Crystal	Symmetry	Theory	Result
RbHTeOF4	C2/c	r2SCAN	electron effective mass in a direction tilted 3 degrees from the a axis 0.99 m0; electron m* (∥ b) 1.0 m0; effective electron mass at 3° to the ab-plane normal 3.7 m0
LuBr2Cl	C2	r2SCAN+rVV10	electron m* (∥ b) 0.68 m0; electron effective mass m_e* at 4° to [101] 0.84 m0; electron effective mass m_e* at 6° to [10−1] 2.2 m0
LiTa2SbO8	#65	r2SCAN	electron effective mass along c 0.59 m0; effective mass of electrons along the crystallographic a axis 1.2 m0; electron m* (∥ b) 1.6 m0
iridarsenite (iridium diarsenide)	#14	r2SCAN	effective mass of electrons along the crystallographic a axis 0.89 m0; electron m* (∥ b) 1.4 m0; effective electron mass along c* 2.1 m0
TlGeAsO4	P21/m	r2SCAN+rVV10	effective mass of electrons along the crystallographic a axis 0.51 m0; effective electron mass along c* 0.70 m0; electron m* (∥ b) 0.81 m0
LaZnF5	#15	r2SCAN	effective electron mass at 9° to the c direction 1.1 m0; electron m* (∥ b) 1.2 m0; electron mass in a direction 9° away from the perpendicular to the b–c plane 1.2 m0
FrVS2	#15	r2SCAN+rVV10	electron effective mass along c 0.59 m0
C18H28Br2	#2	r2SCAN+rVV10	effective electron mass at 13° to the c direction 2.9 m0; electron effective mass m_e* at 16° to [1−10] 5.3 m0; conduction-band effective mass 20° off the ac-plane normal 8.7 m0